Calculated properties

According to r²SCAN+U, an upper bound, rhombohedral ZnMnTi2O6 (space group R3) has a barrier to reversing the polarisation of 375.0 meV per atom.